Simulation summary

## orthorhombic B2 Y1 (space group Cmcm, no. 63)
LDA results
calculated band gap: 0.00 eV
experiment: B2 Y1 (P6/mmm): band gap = 0 eV (metallic, no gap)

## tetragonal ordered Mg2.5Cd0.5Zn2Sn (space group I4/mmm, no. 139), +0.8% biaxial strain in the (001) plane
PBEsol results
lowest optical phonon at the zone centre (negative if imaginary): 29.61 cm⁻¹

## HfNiSi (space group P4/nmm)
HSE06 results
energy of formation: -0.87 eV/atom

## monoclinic ordered TiPtS3.5Te0.5 (space group Cm, no. 8)
PBEsol results
bulk modulus: 50 GPa

## tetragonal P1 Ru1 Sr1 (space group P4/nmm, no. 129)
optB88-vdW results
density of states within about 0.4 eV of the Fermi level: 0.567 states/eV per atom

## trigonal S1 Se1 V1 (space group P3m1, no. 156), on the lattice of HfSSe
HSE06+D3(BJ) results
density of states within about 0.4 eV of the Fermi level: 0.274 states/eV per atom
spin polarisation near the Fermi level: 53.26 %
largest spin moment on one atom: 1.508 μB

## tetragonal Al4 Cu1 Ni1 Rh6 (space group I4/mmm, no. 139), -1.5% biaxial strain in the (100) plane
r²SCAN results
density of states within about 0.4 eV of the Fermi level: 0.493 states/eV per atom
spin polarisation near the Fermi level: -25.60 %
largest spin moment on one atom: 1.143 μB
energy relative to the unstrained cell: 7.859 meV/atom
mean in-plane stress, positive in tension: -6.673 GPa

## RaMg2TeS2 (space group Immm), on the lattice of RaMg2SeS2
PBEsol results
remark: doubtful
static permittivity: 14.8

## tetragonal ordered GaP0.5As0.25Sb0.25 (space group I-42m, no. 121)
PET-OMAD-S (machine-learned potential) results
lowest optical phonon at the zone centre (negative if imaginary): 80.37 cm⁻¹
mean lattice thermal conductivity at 300 K: 22.97 W/(m K)
lattice thermal conductivity across the c axis at 300 K: 24.41 W/(m K)
lattice thermal conductivity along the c axis at 300 K: 20.09 W/(m K)
mean lattice thermal conductivity at 300 K with a single isotope of each element: 23.43 W/(m K)

## trigonal Al1 In2 N6 Sc3 (space group P-3m1, no. 164)
PBEsol results
lowest optical phonon at the zone centre (negative if imaginary): 76.09 cm⁻¹
mean electronic relative permittivity: 8.694
mean lattice thermal conductivity at 300 K: 8.254 W/(m K)
lattice thermal conductivity across the c axis at 300 K: 9.429 W/(m K)
lattice thermal conductivity along the c axis at 300 K: 5.904 W/(m K)
mean lattice thermal conductivity at 300 K with a single isotope of each element: 8.260 W/(m K)

## tetragonal Mg1 Pt2 Sr1 Ti1 (space group I-4m2, no. 119)
r²SCAN results
volume: 21.1 Å³/atom

## tetragonal Ir1 La1 O1 Si1 (space group P4/nmm, no. 129)
HSE06 results
remark: without LO-TO splitting
top optical phonon: 687 cm-1

## monoclinic ordered Cd0.75Hg0.25S0.25Te0.75 (space group Pm, no. 6), at 1.5 GPa
Stillinger-Weber (force field) results
remark: without LO-TO splitting
top optical phonon: 348 cm-1

## monoclinic ordered In0.5Ga0.5As (space group Cm, no. 8), +1.5% biaxial strain in the (001) plane
SG4 results
volume: 25.7 Å³/atom

## Ti3Pt (space group Pm-3n)
HSE06 results
density of states within about 0.2 eV of the Fermi level: 0.889 states/eV per atom

## monoclinic Cd4 Pb1 Se3 Te2 (space group Cm, no. 8)
PBEsol results
hole mass (harmonic mean over directions): 1.192 m_e
shear modulus (Hill average): 8.12 GPa
Young's modulus (Hill average): 22.44 GPa
highest zone-centre vibration of the computed cell: 194.8 cm⁻¹
Poisson's ratio (Hill average): 0.383
longitudinal speed of sound in a polycrystal: 2.662 km/s